[HSE06 on r2SCAN geometries] non-crystalline In-Ga oxide of metal composition In:Ga = 2:1, O atom (bonded to 3 In and 1 Ga; 4.00 Å from the defect) at an O vacancy holding one H (charge -1; as H on metal; the missing O was bonded to 4 In; nearest metals In at 2.1 Å, In at 2.2 Å, In at 2.3 Å, In at 2.4 Å and Ga at 2.7 Å) (remark: such values missed their lab check; a learned potential made the glass; it may ionize in a larger cell; metals trap two of the electrons, and in HSE06 such forms are almost never as stable as charge +1): ¹⁷O NMR quadrupolar coupling parameter C_Q = -2.53 MHz
[HSE06 on r2SCAN geometries] amorphous In-Ga-Zn oxide (In:Ga:Zn = 3:1:1), O atom (bonded to 4 In at 2.16 to 2.35 Å), defect-free, quenched sample 8 (remark: such values missed their lab check; a learned potential made the glass): ¹⁷O NMR quadrupolar coupling parameter C_Q = 3.49 MHz
[LAK on r2SCAN geometries] a-InGaZnO (In:Ga:Zn = 1:4:1), O atom (bonded to 1 In and 2 Ga; 3.30 Å from the defect) at interstitial H (charge -1; as H on metal; nearest metals Zn at 1.7 Å, Zn at 1.7 Å, Ga at 2.6 Å, Ga at 3.1 Å and In at 3.3 Å) (remark: such values missed their lab check; a learned potential made the glass; usually not the lowest form at this charge): ¹⁷O NMR quadrupolar coupling parameter C_Q = 5.52 MHz
[LAK on r2SCAN geometries] a-InGaZnO (In:Ga:Zn = 5:1:3), O atom (bonded to 1 In and 2 Zn; 3.34 Å from the defect) at an O vacancy with one H 3.8 Å away (charge -1; as H on metal; the missing O was bonded to 1 Ga and 2 Zn; the metals nearest to the vacant site are In at 1.6 Å, In at 1.8 Å, Zn at 1.9 Å, Zn at 3.5 Å and In at 3.6 Å) (remark: such values missed their lab check; a learned potential made the glass; it may ionize in a larger cell; metals trap two of the electrons, and in HSE06 such forms are almost never as stable as charge +1): ¹⁷O NMR quadrupolar coupling parameter C_Q = 2.53 MHz
[HSE06 on r2SCAN geometries] non-crystalline Ga-Zn oxide of metal composition Ga:Zn = 2:1, O atom (bonded to 2 Ga and 1 Zn; 3.18 Å from the defect) at interstitial H (charge -1; as H on metal; nearest metals Ga at 1.5 Å, Ga at 2.6 Å, Ga at 2.8 Å, Ga at 3.1 Å and Zn at 3.1 Å) (remark: such values missed their lab check; a learned potential made the glass; usually not the lowest form at this charge; includes a lasting rearrangement of the glass): ¹⁷O NMR quadrupolar coupling parameter C_Q = 4.62 MHz
[HSE06 on r2SCAN geometries] a-InGaZnO (In:Ga:Zn = 2:1:2), O atom (bonded to 1 In and 3 Zn; 3.32 Å from the defect) at interstitial H (charge +1; as a hydroxyl; nearest metals Zn at 2.4 Å, In at 2.7 Å, In at 2.7 Å, In at 2.8 Å and Zn at 2.9 Å) (remark: such values missed their lab check; a learned potential made the glass): ¹⁷O NMR quadrupolar coupling parameter C_Q = 3.49 MHz
[HSE06 on r2SCAN geometries] non-crystalline Ga-Zn oxide of metal composition Ga:Zn = 1:1, O atom (bonded to 2 Ga and 1 Zn at 1.81 to 1.95 Å) (the higher in coupling of 2 such), non-defective cell, melt-quench realization 4 (remark: such values missed their lab check; a learned potential made the glass): ¹⁷O NMR quadrupolar coupling parameter C_Q = 5.34 MHz
[r²SCAN] non-crystalline Ga-Zn oxide of metal composition Ga:Zn = 1:2, O atom (bonded to 2 Ga and 2 Zn at 1.89 to 2.15 Å), non-defective cell, melt-quench realization 7 (remark: such values missed their lab check; a learned potential made the glass): ¹⁷O NMR quadrupolar coupling parameter C_Q = 4.37 MHz, EFG asymmetry parameter η = 0.62
[r²SCAN] a-InGaZnO (In:Ga:Zn = 2:1:3), O atom (bonded to 1 In, 1 Ga and 2 Zn; 3.46 Å from the defect) at interstitial H (charge -1; as H on metal; nearest metals Zn at 1.6 Å, Zn at 1.7 Å, Zn at 2.8 Å, Zn at 2.8 Å and Ga at 3.0 Å) (remark: such values missed their lab check; a learned potential made the glass; usually not the lowest form at this charge): ¹⁷O NMR quadrupolar coupling parameter C_Q = 1.59 MHz, EFG asymmetry parameter η = 0.58
[LAK on r2SCAN geometries] non-crystalline In-Zn oxide of metal composition In:Zn = 1:2, O atom (bonded to 1 In and 3 Zn; 2.96 Å from the defect) at an O vacancy (charge 0; the missing O was bonded to 2 In and 2 Zn; nearest metals In at 1.8 Å, Zn at 1.8 Å, Zn at 2.5 Å, In at 2.7 Å and Zn at 3.1 Å) (remark: such values missed their lab check; a learned potential made the glass): ¹⁷O NMR quadrupolar coupling parameter C_Q = -3.31 MHz
[r²SCAN] non-crystalline In-Zn oxide of metal composition In:Zn = 1:5, O atom (bonded to 4 Zn; 2.70 Å from the defect) at interstitial H (charge -1; as H on metal; nearest metals Zn at 1.7 Å, Zn at 1.7 Å, Zn at 1.9 Å, Zn at 3.1 Å and Zn at 3.2 Å) (remark: such values missed their lab check; a learned potential made the glass; usually not the lowest form at this charge; the sign means little, as η is near 1): ¹⁷O NMR quadrupolar coupling parameter C_Q = 2.42 MHz, EFG asymmetry parameter η = 0.98
[HSE06 on r2SCAN geometries] non-crystalline In-Ga oxide of metal composition In:Ga = 1:5, O atom (neighbours Ga at 1.85 Å (which has 4 O), Ga at 1.87 Å (4 O), Ga at 2.04 Å (5 O); 2.33 Å from the defect) at interstitial H (charge -1; as H on metal; nearest metals Ga at 1.5 Å, Ga at 2.7 Å, Ga at 2.9 Å, In at 3.2 Å and Ga at 3.3 Å) (remark: such values missed their lab check; a learned potential made the glass; usually not the lowest form at this charge; includes a lasting rearrangement of the glass): ¹⁷O NMR quadrupolar coupling parameter C_Q = 5.25 MHz, EFG asymmetry parameter η = 0.64